{"formula": "rhombohedral NiLaSi2 (11-20)", "sg": "R-3m", "case": "5.9 Å thin film", "xc": "DFT-HSE06", "remark": "doubtful: it includes the strain energy of another functional's geometry", "surface energy γ [J/m^2]": 1.29}
{"formula": "trigonal LaGeI", "sg": "P-3m1", "xc": "HSE06+D3(BJ)", "density of states N(E) averaged over approximately EF ± 0.2 eV [states/eV per atom]": 0.281}